Formula, Space group, System, Method, Remark, Result
C6H18BGaO, P21/c, at 1 GPa, rVV10, -, conduction-band effective mass 0.89 m_e
BaPd3Ge, Imma, -, hybrid DFT (HSE06), -, formation energy from the elements -0.78 eV atom⁻¹
VReS4, Cm, at 4 GPa, rVV10, -, density of states within about 0.2 eV of the Fermi energy 0.399 states/eV per atom
Ba2SnTiO6, Fm-3m, -4.5% uniaxial strain along [110], rigid-ion Morse (force field), -, "E_strained − E_unstrained 22.02 meV per atom; σ (uniaxial, tension positive) -12.06 GPa"
CaCu2O2, I41/amd, -, DFT (PBEsol), -, conduction-band effective mass 0.22 m_e
Ga2AlBN4, P-6m2, -, hybrid DFT (HSE06), -, calculated band-gap energy 2.31 eV
Ta5Ru, C2/m, -1% biaxial strain in the (001) plane, DFT (r2SCAN), -, first-shell Ta bond distance (max.) 3.345 Å; out-of-plane strain normal to (001) 0.983 %
Pt4NiCu5, P4/mmm, -, PET-OMat-S (machine-learned potential), -, atomic volume 13.3 Å^3/atom
TeAsBr, P3m1, -, DFT (LDA), doubtful: it includes the strain energy of another functional's geometry, total energy with respect to the C2/m structure -48.23 meV per atom
Cr4BC, I422, -, MACE-MPA-0 (machine-learned potential), -, bulk modulus K 342 GPa
Ir7Ni2, P-31m, -, MACE-MPA-0 (machine-learned potential), -, formation energy from the elements 0.03 eV atom⁻¹
Ni3Pt5Si4, I-42m, I-42m order with 42% unlike pairs, DFT (r2SCAN), -, volumetric mass density 12.29 g cm⁻³; mean distance to the closest neighbouring atom 2.361 Å; unit-cell edge length a 5.584 Å; unit-cell parameter c 10.96 Å